Calculations on a phosphorus interstitial in TiSi₂ (space group Fddd) (P kicks out one Si and occupies its site, PH₃ and H₂ partial pressures of 1 bar each, neglecting compound formation) with PBEsol on rescaled r²SCAN geometries (remark: not checked against measurements; the lowest interstitial has a host atom off its site, which may take a high barrier to reach; in the undisturbed crystal it would dissolve less, bind to vacancies more strongly and perhaps move faster) yield a log10 of the solubility in P atoms per host atom (100 °C) of -24.3, a log10 of the solubility in P atoms per host atom (400 °C) of -12.8 and a log10 of the solubility in P atoms per host atom (800 °C) of -7.3.